{"formula": "ZnSi₇P₂", "sg": "P4̄m2", "xc": "HSE06", "magnetic moment per atom [μ_B/atom]": 0.0}